compound; symmetry; case; functional; result
Cu2Pt; P-3m1; -; LDA; "N(E) within ~0.2 eV of EF 0.343 states/eV per atom; avg. Fermi velocity vF 8.509 10⁵ m/s; Voigt–Reuss–Hill shear modulus 86.20 GPa; Hill-averaged Young's modulus 230.5 GPa; elastic constant C11 411.9 GPa; elastic constant C12 174.8 GPa"
Cu4FeAl5; P4/mmm; -; LDA; N(E) within ~0.2 eV of EF 0.259 states/eV per atom
CoPtNi3Al3; Amm2; (010) in-plane biaxial strain of +1%; PBEsol; "N(E) within ~0.2 eV of EF 0.640 states/eV per atom; strain energy 2.662 meV per atom; mean in-plane stress σ∥ (positive = tensile) 3.513 GPa"
gamma-TiAl; P4/mmm; -; LDA; "N(E) within ~0.2 eV of EF 0.911 states/eV per atom; avg. Fermi velocity vF 3.675 10⁵ m/s"